Calculated properties

YGa3 (space group R-3m, no. 166), Ge replacing Ga (12-fold site), 1 in 36
functional: r²SCAN
a: 6.245 Å
lattice constant c: 20.38 Å
average nearest-neighbor distance at the 12-coordinate dopant site: 3.011 Å
ΔV_atom/V_atom: 0.100 %